Computed values

Calculations on BaCaMgAs2 (Cmc2_1, No. 36) with r2SCAN+rVV10 shifted to the HSE06 gap yield an a-axis refractive index at 589 nm of 3.40, a nb(589 nm) of 3.49 and a refractive index along the c axis at 589 nm of 3.31.

With r2SCAN+U, we obtain for CaMn3Sn4O12 (Im-3, No. 204) a bulk modulus B of 186 GPa.

With r2SCAN+SOC, we obtain for Cu6TeSe2 (C2/c, No. 15) a spin splitting of the valence band of 0.00 meV, a VB spin-splitting coefficient α of 0.00 eV Å, a conduction-band spin splitting of 0.00 meV and a SOC-induced spin-splitting parameter α (conduction band) of 0.00 eV Å.

With r2SCAN, we obtain for Ta3Ru4 (Pnma) a Fermi-level DOS projected onto Ta 5d orbitals (per eV per Ta atom) of 0.36 and a Fermi-level DOS projected onto Ru 4d orbitals (per eV per Ru atom) of 0.58.

With r2SCAN, we obtain for La4Ag3 (I4/mmm, No. 139) a Fermi-level DOS projected onto La 5d orbitals (per eV per La atom) of 1.00, a Fermi-level DOS projected onto La 4f orbitals (per eV per La atom) of 0.12 and a Fermi-level DOS projected onto Ag 4d orbitals (per eV per Ag atom) of 0.046.

With r2SCAN, we obtain for GeTa3(PO4)6 (R3) a hole effective mass in the ab plane of 16 mₑ and an effective mass of holes in the c direction of 5.6 mₑ.

Calculations on barium fluorozirconate (BaZrF6) (R-3, No. 148) with r2SCAN yield a m*_DOS (electrons) of 9.6 mₑ, a Nc at 300 K of 7.5e+20 cm⁻³, an energy of the next conduction band above the lowest one of 0.00 eV, a hole effective mass mp* of 11 mₑ, a hole DOS effective mass of 20 mₑ and a valence-band effective DOS at 300 K of 2.3e+21 cm⁻³.

Calculations on Zr4PtCu (P4/mmm, No. 123) with r2SCAN yield an electric field gradient (EFG) Vzz at copper nuclei of -4.30 ×10²¹ V/m², an asymmetry parameter of the electric field gradient at Cu of 0.00, a Cu NQCC (absolute value) of 22.9 MHz and a highest ν_NQR(Cu) of 11.4 MHz.

Calculations on RbScP2S7 (C2, No. 5) with r2SCAN+rVV10 yield a shortest P–S bond length of 2.01 Å, a shortest Sc–S bond length of 2.56 Å and a shortest Rb–S bond length of 3.45 Å.

With r2SCAN, we obtain for Cu4NiS4 (I-42m, No. 121) a formation enthalpy of -0.29 eV atom⁻¹.

Calculations on Y10Ge3Sb3 (P-62m, No. 189) with r2SCAN yield an electronic density of states N(EF) with SO coupling of 0.62 per eV per atom.

With HSE06, we obtain for Hg3(BF4)2 (R-3m, No. 166) a calculated electronic band gap Eg with SOC included of 0.00 eV.

With HSE06, we obtain for SrTe2 (C2/c, No. 15) a calculated band gap of 0.70 eV.

Calculations on Mg3PdGa3Si2 (P-62m, No. 189) with r2SCAN yield a C11 of 141 GPa, a C12 of 59.2 GPa, a C13 of 56.6 GPa, a C33 of 137 GPa and a C44 of 40.6 GPa.

Calculations on InTi3S6 (P-3m1, No. 164) with r2SCAN+rVV10 yield a formation enthalpy of -1.38 eV atom⁻¹.

With HSE06, we obtain for C8H4F4N2O (P-1, No. 2) a calculated band gap of 4.59 eV.